Simulation summary

crystal; symmetry; method; remark; mixing energy relative to V₆RhNi and Ta₆RhNi in the Pm3̄ structure [meV/atom]
Ta₂V₄RhNi; Pm; AM05; doubtful: it includes the strain energy of another functional's geometry; 32.62
Ta₅VRhNi; Pmm2; AM05; doubtful: it includes the strain energy of another functional's geometry; 24.03